Formula, System, Functional, Minimum adsorbate–surface Cl–Co distance [Å]
atomic Cl adsorbed on Co/Si-terminated CoSi(100) precovered with 0.6 iPr-dad per nm², "1.56 nm² cell, iPr-dad: 1,4-diisopropyl-1,4-diazabutadiene", rev-vdW-DF2, 2.22